First-principles data

r2SCAN + spin-orbit coupling predicts that CoReB (space group Pnma, #62) (remark: not checked against measurements; the lattice has imaginary phonons at 295 K in one or more functionals) has a G/A (ballistic) across (001) of 0.414 ×10¹⁵ S/m², a G/A (ballistic) across (100) of 0.327 ×10¹⁵ S/m², a G/A (ballistic) across (010) of 0.656 ×10¹⁵ S/m², a G/A (ballistic) across (110) of 0.593 ×10¹⁵ S/m², a G/A (ballistic) across (101) of 0.364 ×10¹⁵ S/m² and a G/A (ballistic) across (011) of 0.610 ×10¹⁵ S/m². RPBE predicts that Pd3Be (space group Cmcm) (remark: not checked against measurements) has a G/A (ballistic) across (001) of 0.521 ×10¹⁵ S/m², a G/A (ballistic) across (100) of 0.711 ×10¹⁵ S/m², a G/A (ballistic) across (010) of 0.558 ×10¹⁵ S/m², a G/A (ballistic) across (110) of 0.688 ×10¹⁵ S/m², a G/A (ballistic) across (101) of 0.676 ×10¹⁵ S/m² and a G/A (ballistic) across (011) of 0.513 ×10¹⁵ S/m².